Computed values

Calculations on Si hopping along Si¹⁺-O-Si⁴⁺ at a Si(111)/SiO2 interface, model A (across 17: Si-O-Si 139°) with r2SCAN (VASP, on a learned potential's structure, mesh: 2) yield a formation energy relative to the atom in crystalline Si of 4.79 eV and an energy change in the hop of -0.276 eV.